Within HSE06 hybrid DFT, a Cu atom occupying a Zr lattice site (CuZr) in monoclinic zirconium oxide (space group P21/c, #14) (μ_tot(q = -1) = 0 μB, μ_tot(q = -2) = 1 μB) (remark: the spin is unsure) is found to have a total mass-weighted distortion ΔQ (-1/-2) of 2.05 amu^½ Å and a largest atomic displacement between the -1 and -2 charge states of 0.16 Å.
A surface O atom (bonded to 3 In, and to Xe of the adsorbate; 0.1 Å above the adsorbate-free surface's top heavy atom) beside reacted XeF2 (split into FXe (on O) and F (on In)) on bare bixbyite In2O3(111) (coverage 0.56 per nm²) was studied in r²SCAN ΔSCF on r²SCAN+rVV10 geometries (remark: its lab check passed, but had no case like this; other products may be lower), where its O 1s core-level binding energy (CLBE, from the surface's pre-adsorption vacuum level, aligned to one measured peak) equals 535.92 eV, its O 1s CLS relative to the substrate component equals 0.98 eV, its O 1s initial-state shift vs. the substrate line equals 0.94 eV and its final-state contribution to the O 1s core-level shift relative to the substrate peak equals 0.04 eV.
Within r2SCAN meta-GGA, an interstitial Ge atom in a-SiO2 with an OH:Si ratio of 1:6 (defect charge +1, energetically preferred site of each cell, arithmetic mean over cells) (remark: the glass is a bond-switching model) is found to have a Q_B(Ge) of 0.81 e and a spin moment of the whole cell (N↑ − N↓) of 1 μB.
Within r²SCAN+rVV10, RuCpEt(CO)2 adsorbed on bare β-Mo2N(001) (molecular adsorption, coverage 0.69 nm⁻²) (remark: partly dissociated, with a bond stretched by over 18%; the surface is metastable, as it has a lower form) is found to have a shortest adsorbate–surface H–Mo distance of 2.03 Å.